First-principles data

| Formula | Space group | System | experimental value | Functional | Result |
|---|---|---|---|---|---|
| lithium nitride | Fm-3m | - | Li3N (P6/mmm): band gap 2.2 eV (300 K) | HSE | calculated band gap 4.95 eV |
| Re2AlSi | P4/mmm | - | - | r²SCAN | TD-DFT optical penetration depth δp at λ = 30.4 nm 57.3 nm; TD-DFT optical penetration depth δp at λ = 58.4 nm 8.2 nm; reflectivity at 30.4 nm (TDDFT) 0.29 %; reflectivity at 58.4 nm (TDDFT) 40.8 % |
| ZnGa3TiN5 | C2221 | temperature: 300 | - | Boltzmann equation in PET-MAD, on a structure that the potential relaxed and DFT didn't | isotropic average of the lattice thermal conductivity κl at 300 K from MLP-based BTE calculations 63.43 W/(m K); phonon thermal conductivity in the direction of highest conductivity at 300 K from Boltzmann transport calculations with an ML potential 67.65 W/(m K); lattice contribution to the thermal conductivity at 300 K, minimized over direction (Boltzmann equation, ML interatomic potential) 59.52 W/(m K); lattice thermal conductivity anisotropy ratio κ_max/κ_min at 300 K (BTE, machine-learned potential) 1.14; mean phonon thermal conductivity κph at 300 K for isotopically pure material (Boltzmann transport, machine-learned force field) 68.96 W/(m K); avg. phonon linewidth/frequency (300 K, BTE, ML potential) 0.5 % |
| Li3BiZn2O6 | C2/m | - | - | r²SCAN | conduction-band effective mass 0.49 mₑ |
| antifluorite Na2S | Fm-3m | carriers: holes | - | PBEsol, with HSE06's band energies | hole mobility along the highest-mobility axis (full matrix elements) 2 cm2/V·s; hole mobility weighted by the density-of-states effective mass to the power 3/2 34 cm2/V·s; hole transport lifetime τtr 4 fs; relative contribution of acoustic phonons to the hole resistivity 10 %; hole density-of-states effective mass (HSE06 bands) 6.63 mₑ |
| W4Cd3Se8Br6 | P312 | - | - | r2SCAN+rVV10 | D_calc 6.94 g/cm^3; E_hull (compound itself excluded from the hull) 22 meV per atom; cohesive energy 4.02 eV per atom |
| niobium oxide diiodide | C2 | - | - | r2SCAN+rVV10 | conduction-band effective mass 0.87 mₑ |
| Bi2GeTe4 | P-3m1 | - | - | r2SCAN, of the electrons alone, at long wavelengths | double refraction 1.874; index of refraction 4.697 |
| Mg2Ir3Ge | P-3m1 | - | - | r²SCAN | net magnetization 0.00 Bohr magnetons per atom |
| Ta3Ca4NaS12 | P2_1/c | - | - | r²SCAN | calculated band gap 2.82 eV |
| Be2Mo6C7 | R3m | - | - | r²SCAN | net magnetization 0.00 Bohr magnetons per atom |
| TlCsF2 | P4mm | - | - | r2SCAN+rVV10 | formation energy from the elements -2.38 eV per atom |
| Na3CoC3O3 | P-62m | - | - | r²SCAN | volume per atom 15.2 Å3/atom |
| Mo5Zn2Mg2N9 | P-6m2 | - | - | r²SCAN | formation energy from the elements -0.70 eV per atom |
| LiYGe | Pnma | - | - | r²SCAN | net magnetization 0.00 Bohr magnetons per atom |
| Sr2ReO3N | Immm | - | - | r2SCAN, for the best-conducting or the mean polarisation | lowest plasmon energy (best-conducting or mean polarization) 2.18 eV |